formula; symmetry; system; theory; formation energy from the elements [eV/atom]
FeAlSb; Ima2; no spin; r2SCAN+rVV10; 0.1
Mo3Mn2Ru4Zn2Al; I4/mmm, no. 139; -; DFT (r2SCAN); -0.1
CrP2N5; P2_1/c, no. 14; -; r2SCAN+rVV10; -0.5
W-Co-Be compound WCoBe; Cmcm, no. 63; -; DFT (r2SCAN); -0.1
Sc(IO3)(SeO4); P3, no. 143; -; DFT (r2SCAN); -1.4
TaCoSi2 (tantalum cobalt silicide); Pnma, no. 62; -; DFT (r2SCAN); -0.5
Au3SbSe4; P-1, no. 2; -; r2SCAN+rVV10; -0.1
LaBiO2 (lanthanum bismuth oxide); P-1, no. 2; -; r2SCAN+rVV10; -2.6